First-principles data

Task: estimate the LDA result for MoWSe₂Te₂ (space group P-6m2) ((0001) plane strained biaxially by +2.4%, remaining dimensions unchanged) (remark: doubtful: the gap is so narrow that the bands may be inverted).
Answer: hole eff. mass (directional harmonic avg.) 0.879 mₑ

Task: estimate the WC result for Ag₂NaSbS₄ (space group I-42m).
Answer: hole eff. mass (directional harmonic avg.) 0.815 mₑ

Q: What does PBEsol give for Na3Li2F5 (space group R-3m) (remark: doubtful)?
A: The hole eff. mass (directional harmonic avg.) is 3.008 mₑ.

Task: estimate the PBEsol result for Zn₃Cd₂S₃Se₂ (space group R3m).
Answer: hole eff. mass (directional harmonic avg.) 0.324 mₑ

Task: estimate the r²SCAN result for Lu₂YLaO₆ (space group Pm) (-2% uniaxial deformation along [100]) (remark: doubtful).
Answer: hole eff. mass (directional harmonic avg.) 1.239 mₑ

Q: What does PBE give for Cu₂TlBr₃ (space group Cmcm) (with the lattice vectors of CsCu₂Br₃)?
A: The hole eff. mass (directional harmonic avg.) is 2.496 mₑ.

Q: What does PBE+U give for Mn2SiMoO7 (space group Cm)?
A: The hole eff. mass (directional harmonic avg.) is 1.455 mₑ and the largest local magnetic moment (spin contribution) is 4.519 μB.

Task: estimate the PBE result for ordered CaSe₀.₇₅Te₀.₂₅ (space group Cm) (remark: doubtful).
Answer: hole eff. mass (directional harmonic avg.) 2.025 mₑ

Task: estimate the PBE result for AuNaF₄ (space group I4/mcm) ((110) in-plane biaxial strain of +1%) (remark: doubtful).
Answer: hole eff. mass (directional harmonic avg.) 2.506 mₑ

Q: What does PBE give for rutile HfO₂ (space group P4₂/mnm) (+2% uniaxial deformation along [110])?
A: The hole eff. mass (directional harmonic avg.) is 2.256 mₑ.

Task: estimate the PBEsol result for Ga₂GeSiO₇ (space group Cm) (remark: doubtful).
Answer: hole eff. mass (directional harmonic avg.) 2.015 mₑ

Q: What does PBEsol give for M'-TaLuO₄ (space group P2/c) (+1% uniaxial deformation along [010])?
A: The hole eff. mass (directional harmonic avg.) is 2.072 mₑ, the elastic strain energy is 0.300 meV/atom and the σ (uniaxial, tension positive) is 1.085 GPa.

Task: estimate the PBEsol result for Sc3AlN4 (space group Cmmm) (+1.6% biaxial strain in the (001) plane, other dimensions held) (remark: doubtful: the gap is so narrow that the bands may be inverted).
Answer: hole eff. mass (directional harmonic avg.) 0.298 mₑ

Task: estimate the PBE result for ordered W₀.₂₅Mo₀.₇₅S₂ (space group P-6m2) ((0001) plane strained biaxially by +2%, remaining dimensions unchanged).
Answer: hole eff. mass (directional harmonic avg.) 0.644 mₑ

Task: estimate the PBE result for Ge₃TiO₈ (space group Immm) (with the lattice vectors of Ge₃SiO₈).
Answer: hole eff. mass (directional harmonic avg.) 1.417 mₑ

Q: What does PBEsol give for Li2PNO2 (space group Cmc21) (+3% biaxial strain in the (010) plane) (remark: doubtful)?
A: The hole eff. mass (directional harmonic avg.) is 5.809 mₑ.

Task: estimate the PBEsol result for Ge₄SSe₂Te (space group Pm).
Answer: hole eff. mass (directional harmonic avg.) 0.521 mₑ

Q: What does TPSS give for Al7PAs5Sb (space group R3m)?
A: The hole eff. mass (directional harmonic avg.) is 0.298 mₑ.

Q: What does PBE give for ordered AlAs₀.₇₅P₀.₂₅ (space group P-43m)?
A: The hole eff. mass (directional harmonic avg.) is 0.255 mₑ, the G_Hill is 41.58 GPa, the E_Hill is 104.4 GPa, the C11 is 109.1 GPa and the C12 is 51.96 GPa.

Task: estimate the PBEsol result for BiAgCs₂IBr₅ (space group I4mm) (at p = 4 GPa).
Answer: hole eff. mass (directional harmonic avg.) 0.266 mₑ

Task: estimate the vdW-DF-C09 result for Rb₂Se₃ (space group Cmc2₁).
Answer: hole eff. mass (directional harmonic avg.) 1.264 mₑ

Task: estimate the GFN1-xTB (tight binding) result for B₄N₃P (space group Cm).
Answer: hole eff. mass (directional harmonic avg.) 0.545 mₑ

Q: What does GLLB-SC give for orthorhombic SiSe₂ ((100) in-plane biaxial strain of +3%)?
A: The hole eff. mass (directional harmonic avg.) is 1.374 mₑ.

Task: estimate the PBE result for SnPbLa₂S₆ (space group I4/m).
Answer: hole eff. mass (directional harmonic avg.) 0.518 mₑ

Experimentally, unstrained PbSe (halite, Fm-3m) has a hole mass of 0.34 m_e.
Q: What does PBE give for rock-salt PbSe (space group Fm-3m) (-1% biaxial strain in the (111) plane) (remark: doubtful: the gap is so narrow that the bands may be inverted)?
A: The hole eff. mass (directional harmonic avg.) is 0.125 mₑ.

Task: estimate the BLYP result for Pt₂CsSe₃ (space group R-3m) (with the lattice vectors of CsPt₂S₃) (remark: doubtful).
Answer: hole eff. mass (directional harmonic avg.) 1.359 mₑ

Q: What does PBE give for AlYN₂ (space group P4/mmm)?
A: The hole eff. mass (directional harmonic avg.) is 0.186 mₑ, the G_Hill is 131.7 GPa, the E_Hill is 315.4 GPa, the C11 is 356.3 GPa and the C12 is 61.44 GPa.

Task: estimate the LDA result for ordered Sn₀.₁₂₅Si₀.₈₇₅C (space group Pm).
Answer: hole eff. mass (directional harmonic avg.) 0.673 mₑ

Task: estimate the RPBE result for Pb2ZrHfO6 (space group P4mm).
Answer: hole eff. mass (directional harmonic avg.) 0.617 mₑ

Q: What does PBEsol give for Ga2Al2SnO8 (space group C2/m)?
A: The hole eff. mass (directional harmonic avg.) is 3.008 mₑ.

Q: What does WC give for La2ScAlO6 (space group Pm) (remark: doubtful)?
A: The hole eff. mass (directional harmonic avg.) is 1.727 mₑ.

Q: What does LDA give for Sn₃TiMg₂O₁₀ (space group Cm) ((001) in-plane biaxial strain of +1.5%) (remark: doubtful)?
A: The hole eff. mass (directional harmonic avg.) is 2.634 mₑ and the elastic strain energy is 5.274 meV/atom.